Within PBE0-D3(BJ)//ωB97X-D3(BJ), the gas-phase dissociative ionization e⁻ + BaO → Ba + O⁺ + 2 e⁻ (remark: not checked against measurements) is found to have a thermodynamic energy threshold E_thr at 0 K of 19.54 eV.
Within ωB97M-V//ωB97X-D3(BJ), the gas-phase dissociative electron attachment e⁻ + [InF3]2 → InF3⁻ + InF3 (remark: not checked against measurements) is found to have a thermodynamic energy threshold E_thr at 0 K of -0.39 eV.
the gas-phase dissociative ionization e⁻ + AlCl2(NHMe) → AlCl(NHMe) + Cl⁺ + 2 e⁻ was studied in B2GP-PLYP-D3(BJ)//ωB97X-D3(BJ) (remark: not checked against measurements), where its thermodynamic energy threshold E_thr at 0 K equals 17.92 eV.
the gas-phase dissociative electron attachment e⁻ + SiCl2(OiPr) → SiCl(OiPr) + Cl⁻ was studied in B2GP-PLYP-D3(BJ)//ωB97X-D3(BJ) (remark: not checked against measurements), where its thermodynamic energy threshold E_thr at 0 K equals -0.82 eV.